Computed values

Crystal  Symmetry  Case  Theory  Remark  Result  measured
Nb2W3S5Se5  Cm  ultrathin sheet, 1-layer  PBE+D3(BJ)  -  mean distance to the nearest neighbour 2.467 Å; height between the outermost atoms 3.574 Å; lattice constant a 3.284 Å; lattice constant b 28.38 Å  -
Ni3Fe  I4/mmm  neutral vacant Ni site (Va_Ni) (site 1 of 2), nickel-rich, 32 atoms/cell  PET-OMat-S (machine-learned potential)  -  defect formation energy 1.53 eV  -
Rh3Co7  P3m1  -  DFT (r2SCAN)  -  lattice constant a 2.588 Å; lattice constant c 20.49 Å  -
rubidium metaarsenite  Pbcm  -  PBE+D3(BJ)  -  energy of formation -1.53 eV per atom  -
ZrTi3O8  Cm  neutral O interstitial (O_i), 36-atom supercell  hybrid DFT (HSE06)  -  computed widest gap near the Fermi level 3.850 eV; computed gap between filled and empty levels 3.850 eV  -
TiGaAl  I41md  neutral Ti vacancy (next to 6 Al, 4 Ga and 2 Ti), 24-atom cell, from the pure elements  MACE-MPA-0 (machine-learned potential)  -  defect formation energy 1.75 eV  -
TaNbMo2As8  Cm  -  SCAN  -  density of states within about 0.4 eV of the Fermi level 0.301 states/eV per atom  -
W2Mo  I4/mmm  (001) surface, 14.2 Å film  DFT (PBEsol)  -  surface energy 4.34 J/m²  -
GeSi8C3  P3m1  neutral vacant Si site (Va_Si) (site 8 of 8), 36-atom supercell  SCAN  -  density of states within about 0.4 eV of the Fermi level 0.176 states/eV per atom  -
palladium  -  -  DFT (r2SCAN)  -  longitudinal speed of sound in a polycrystal 4.492 km/s; transverse speed of sound in a polycrystal 1.791 km/s; elastic Debye temperature 245.2 K  longitudinal speed of sound = 4540 m/s (fcc, 293 K), transverse speed of sound = 1900 m/s (fcc), Debye temperature = 283 K (calorimetric, low-temperature specific heat)
Mg4ZnO5  R-3m  neutral Zn vacancy, 40-atom cell, from the pure elements  DFT-LDA  doubtful: it includes the strain energy of another functional's geometry  defect formation energy 6.41 eV  -
PbSi4CGe4  Imm2  Ge-site Sb (Sb_Ge) (site 1 of 4), 25% Sb doping  r2SCAN+rVV10  doubtful  density of states within about 0.4 eV of the Fermi level 0.199 states/eV per atom  -
NaBaIn2GaP4  P-42m  -  DFT-LDA  doubtful  density of states within about 0.4 eV of the Fermi level 0.131 states/eV per atom  -
AlGaSb2  P-4m2  -  PBE0  doubtful: it includes the strain energy of another functional's geometry  energy of mixing from GaSb and AlSb in the F-43m structure 2.865 meV/atom  -
TiV3O8  Cm  neutral vacant vanadium site (Va_V) (11-fold site), 36-atom supercell  DFT (PBE)  -  density of states within about 0.4 eV of the Fermi level 0.276 states/eV per atom; spin polarisation near the Fermi level 67.21 %; net spin moment of the cell 3.999 μB; largest spin moment on one atom 0.904 μB  -
TaVTe4Se4  P2  -  DFT (PBE)  -  energy of formation -0.34 eV per atom  -
3R-silver indium oxide  -  neutral vacant In site (Va_In), 28-atom supercell  r2SCAN+D3(BJ)  doubtful: the moment doesn't fit the electron count, so bands are partly filled on this k-mesh  net spin moment of the cell 0.588 μB; largest spin moment on one atom 0.047 μB  -
Si5C3Ge2  I-4m2  -  GFN1-xTB (tight binding)  -  density of states within about 0.4 eV of the Fermi level 0.094 states/eV per atom  -
SnHfO4(100) surface  Cmmm  6.8 Å thick film  LAK  -  electron affinity 5.63 eV  -
zincblende cadmium monosulfide(110) surface  -  10.3 Å thick film  HSE06@PBE  -  computed smallest direct gap 2.483 eV  bulk CdS (β, zincblende, F-43m): band gap = 2.5 eV
beta-trisilicon tetranitride  -  neutral vacant N site (Va_N) (site 2 of 2), 28-atom supercell  DFT (r2SCAN)  -  computed gap between filled and empty levels 0.000 eV  -
InGaSSe  -  neutral vacant S site (Va_S) in a sheet, 36-atom supercell  DFT (r2SCAN)  doubtful  electron affinity 4.34 eV  -
Zn5S2Te3  R3m  -  PET-OMat-S+D3(BJ) (machine-learned potential)  without LO-TO splitting  top optical phonon 319 cm⁻¹  -
Sc3AlN4  I4/mmm  neutral N interstitial (N_i), 32-atom supercell, elemental reference states  MACE-MPA-0 (machine-learned potential)  -  defect formation energy 2.49 eV  -